- orthorhombic HoScGa intermetallic (Pnma, no. 62), (001) surface plane: r²SCAN WF 3.44 eV